Computed values

We ran PET-OMat-S (machine-learned potential) on Ge3Si2C3(11-20) [P3m1] (4.9 Å film) and found that its E_surf is 1.03 J m-2. We ran MACE-MPA-0 (machine-learned potential) on a neutral Te vacancy (site 3 of 3) in Hf4S2Se3Te3 [P3m1] (36-atom cell, from the pure elements) (remark: doubtful: it includes the strain energy of another functional's geometry) and found that its formation energy E_f is 2.03 eV. We ran DFT (PBEsol) on the (100) surface of rutile CrO2 [P42/mnm] (11.0 Å film) and found that its E_surf is 1.19 J m-2. When a neutral Se-on-S antisite (SeS) in WMoS2Se2 [P-6m2] (24-atom cell, from the pure elements) is calculated with PET-OMat-S (machine-learned potential) (remark: doubtful: it includes the strain energy of another functional's geometry), the formation energy E_f is 0.42 eV.